When Li$_{2}$PbBr$_{4}$ (C2/m, no. 12) is calculated with PET-MAD-S 1.6 (machine-learned potential), the lowest optical phonon at the zone centre (negative if imaginary) is 36.01 cm⁻¹.

When Sr$_{3}$InO (Pm-3m, no. 221) (+2% (001) biaxial strain) is calculated with r2SCAN, the lowest optical phonon at the zone centre (negative if imaginary) is 77.73 cm⁻¹, the resistivity from phonons at 300 K (in the basal plane) is 65.88 μΩ cm, the resistivity from phonons at 300 K (along c) is 54.38 μΩ cm, the electron-phonon coupling constant λ is 0.391 and the electrons' mean free path at 300 K is 4.836 nm.

When SrTiN$_{2}$ (R-3m, no. 166) is calculated with LDA, the lowest optical phonon at the zone centre (negative if imaginary) is -92.64 cm⁻¹.

When ScGaN2 (P2/m) is calculated with PBEsol, the lowest optical phonon at the zone centre (negative if imaginary) is 99.73 cm⁻¹.